DFT results

1. WMoSi4(100) slab (space group #12), 4.1 Å thin film: r2SCAN meta-GGA (remark: doubtful: it includes the strain energy of another functional's geometry) surface formation energy 2.4 J/m²
2. PdNiSi2(010) slab (space group #11), 6.8 Å thin film: DFT (PBE) (remark: doubtful: it includes the strain energy of another functional's geometry) surface formation energy 1.6 J/m²
3. fcc copper(001) slab, 7.1 Å thin film: revPBE (remark: doubtful: it includes the strain energy of another functional's geometry) surface formation energy 1.2 J/m²; vs measured: Cu (Fm-3m): mean surface energy = 1.78 J/m²
4. α-quartz germanium oxide(0001) slab, 9.6 Å thin film: WC (remark: doubtful: it includes the strain energy of another functional's geometry) surface formation energy 0.5 J/m²